First-principles data

| Crystal | Space group | Case | Method | Remark | Result |
|---|---|---|---|---|---|
| InAgSe2(100) surface | P4/nmm, tetragonal | 5.9 Å film | DFT-r2SCAN | doubtful: it includes the strain energy of another functional's geometry | surface formation energy 0.57 J/m² |
| ordered Hf0.5Zr0.5(11-20) surface | P-6m2, hexagonal | 11.1 Å film | DFT-PBEsol | - | surface formation energy 1.95 J/m² |
| NiCo2Mo2Si4(11-20) surface | P3m1, trigonal | 5.6 Å film | DFT-PBEsol | - | ⟨dNN⟩ 2.292 Å; distance between the top and bottom atomic planes of the slab 4.084 Å; shortest nearest-neighbor distance 2.177 Å |
| AlGaInN3 | Imm2, orthorhombic | neutral V_N defect (next to 2 Ga and 2 In), 30-atom cell, from the pure elements | PW91 | doubtful: it includes the strain energy of another functional's geometry | E_form 2.07 eV |
| ordered KCl0.6Br0.4(100) surface | Immm, orthorhombic | 4.5 Å film | PET-OMat-S (machine-learned potential) | - | surface formation energy 0.20 J/m² |
| BiSbSe2Te | - | sheet | DFT-HSE06 | - | electron affinity 4.76 eV |
| ordered Cu3P0.5As0.5 | P4/mmm, tetragonal | neutral V_Cu defect (next to 8 Cu and 4 P), 32-atom cell | DFT-PBEsol | - | mean radial shift ⟨Δr⟩ of the defect's first neighbours (negative if inward) -0.055 Å; largest atomic shift in the host crystal 0.100 Å |
| Al4Co6TiTa | Pmm2, orthorhombic | - | DFT-PBE | - | formation energy from the elements -0.51 eV/atom |